Computed values

[PBEsol ΔSCF on r2SCAN geometries] diamond cubic elemental silicon (Fd3̄m, no. 227), (Clᵢ–Te_Si) defect complex, charge +1, atom: Te with 6 Si at 2.54 to 3.04 Å and 1 Cl at 2.73 Å, part of the defect (remark: such values missed their lab check, which had only other elements; one k-point can split like atoms by about 0.3 eV): Te 3d XPS chemical shift vs. Te on the Si site (q = +2) = -1.20 eV